First-principles data

Conduction electrons in K4BeP2 (space group R-3m) was studied in HSE06 with spin–orbit coupling, where its Seebeck coefficient at 600 K (doping 1e+18 per cm³) equals -436 μV/K, its Seebeck coefficient at 600 K (doping 1e+19 per cm³) equals -244 μV/K and its Seebeck coefficient at 600 K (doping 1e+20 per cm³) equals -87 μV/K. CaYCuSe3 (space group Cmcm) was studied in DFT-r2SCAN, where its static permittivity equals 17. SiAsTe3 (space group R-3) was studied in r2SCAN+rVV10, where its vibrational free energy (50 K) equals 26 meV/atom, its vibrational free energy (100 K) equals 19 meV/atom, its vibrational free energy (200 K) equals -8 meV/atom, its vibrational free energy (298 K) equals -45 meV/atom, its vibrational free energy (600 K) equals -203 meV/atom and its vibrational free energy (1000 K) equals -472 meV/atom. Within DFT-r2SCAN, MgCdS2 (space group Cm) is found to have a static permittivity of 8.